Q: What does GAM give for the (001) surface of TiAl8 (space group I4/mmm) (3.9 Å film)?
A: The work function is 4.20 eV.

Task: estimate the r2SCAN+SOC result for a neutral In antisite on the Y site (next to 2 In, 3 Te and 10 Y) in In3Te3Y10 (space group P-62m) (32-atom supercell).
Answer: density of states N(E) averaged over approximately E_F ± 0.4 eV 0.685 states/eV per atom

Task: estimate the optPBE-vdW result for a neutral In vacancy (next to 2 In and 8 La) in La5In3 (space group C2/c) (32-atom cell).
Answer: density of states N(E) averaged over approximately E_F ± 0.4 eV 1.318 states/eV per atom

Q: What does LDA give for a free-standing 2D crystal of Ga5InSe3Te3 (remark: doubtful)?
A: The electron affinity is 3.71 eV.

Q: What does HISS give for substitutional As on the Si site (site 2 of 3) in Pd3Si4Sr2Zn (space group P-4m2) (12.5% As doping)?
A: The density of states N(E) averaged over approximately E_F ± 0.4 eV is 0.324 states/eV per atom.

Task: estimate the HISS+SOC result for the (11-20) surface of Th2N2S (space group P-3m1) (12.0 Å film).
Answer: theoretical band gap E_g 2.66 eV

Task: estimate the r2SCAN+rVV10 result for substitutional W on the Mo site in MoPdTi2 (space group P4/mmm) (1 out of 8).
Answer: density of states N(E) averaged over approximately E_F ± 0.4 eV 0.693 states/eV per atom

Task: estimate the N12-SX result for CsSnSbBr6 (space group P312).
Answer: theoretical direct band gap 3.376 eV

Q: What does PBEsol give for MgPb3S4 (space group R-3m) (remark: doubtful: the gap is so narrow that the bands may be inverted)?
A: The m_e* is 0.26 m0.

Q: What does PBEsol give for substitutional vanadium on the Ti site in D019 InTi3 (space group P63/mmc) (1 out of 18)?
A: The density of states N(E) averaged over approximately E_F ± 0.4 eV is 1.210 states/eV per atom.

Q: What does HISS+SOC give for the (1 0 0) Bi2Co2ScTa surface (space group Pmn21) (4.3 Å thin film) (remark: doubtful: it includes the strain energy of another functional's geometry)?
A: The γ_surf is 1.51 J m⁻².

Task: estimate the optB88-vdW result for the (1 1 0) Nb2Ru5Ti3 surface (space group P2/m) (11.2 Å thin film).
Answer: work function 4.04 eV

Task: estimate the HSE06 result for the (1 0 0) EuGe3Pd surface (space group I4mm) (4.4 Å thin film).
Answer: work function 4.34 eV

Task: estimate the r²SCAN result for OV (space group P4/nmm).
Answer: unit-cell parameter a 2.839 Å, unit-cell parameter c 4.359 Å, volumetric mass density 6.328 g/cm^3, average nearest-neighbor distance 2.061 Å and minimum nearest-neighbour distance 2.061 Å
Experimentally, OV (Fm-3m) has a density of 5.758 g/cm³.

Task: estimate the r²SCAN result for Cr3Nb2Ta2 (space group P3m1).
Answer: V/N 15.4 Å³/atom

Q: What does r²SCAN give for substitutional Ir on the Al site (next to 1 N) in Al6C3N2 (space group R-3m) (1 out of 24) (remark: doubtful: the moment doesn't fit the electron count, so bands are partly filled on this k-mesh)?
A: The theoretical largest E_g near the Fermi energy is 1.609 eV and the theoretical HOMO-LUMO gap is 0.000 eV.

Q: What does r²SCAN give for S substituting for C (next to 2 Ge and 2 Si) in Ge3Si7C2 (space group Cm) (1 in 6)?
A: The density of states N(E) averaged over approximately E_F ± 0.4 eV is 0.110 states/eV per atom.

Q: What does HSE06 give for the (1 0 1) Ge2Nb2Ta surface (space group P4/mbm) (9.4 Å thin film)?
A: The density of states N(E) averaged over approximately E_F ± 0.2 eV is 0.381 states/eV per atom.

Task: estimate the r²SCAN result for the (001) surface of MnCu2Zn6 (space group C2/m) (11.3 Å film) (remark: not the ground state).
Answer: total magnetic moment per atom 0.41 μ_B/atom

Task: estimate the r2SCAN+SOC result for a sheet of W2SeTe3 (space group Cm) (4 layers) (remark: doubtful).
Answer: electron affinity 3.54 eV

Q: What does PBEsol give for substitutional Mg on the In site in AgInSe2 (space group R-3m) (1 out of 7)?
A: The density of states N(E) averaged over approximately E_F ± 0.4 eV is 0.397 states/eV per atom.

Task: estimate the SevenNet-0 (machine-learned potential) result for the (0 1 0) Al2Ti surface (space group Pmmn) (3.7 Å thin film).
Answer: γ_surf 1.32 J m⁻²

Q: What does HSE06 give for a neutral As vacancy defect (site 2 of 6) in Al7As8In (space group Pmm2) (32-atom supercell)?
A: The theoretical HOMO-LUMO gap is 0.000 eV and the highest spin moment of any atom is 0.054 μ_B.

Task: estimate the GAM result for the (0 1 0) Ag2CdGeSe3Te surface (space group Cm) (16.8 Å thin film) (remark: doubtful: it includes the strain energy of another functional's geometry).
Answer: γ_surf 0.21 J m⁻²